Computed values

Compound; Symmetry; Theory; Interband contribution to ε_2 at 0.5 eV; Interband contribution to ε_2 at 0.75 eV; Interband contribution to ε_2 at 1 eV; Interband contribution to ε_2 at 1.25 eV; Interband contribution to ε_2 at 1.5 eV; Interband contribution to ε_2 at 2 eV
LaYPd6; P4/mmm; DFT-r2SCAN; 12; 2.5; 1.2; 0.91; 3.8; 17